Simulation summary

LDA gives a (010) slab of NiBi3 (Pnma) (film thickness 8.2 Å) a work function φ of 4.42 eV.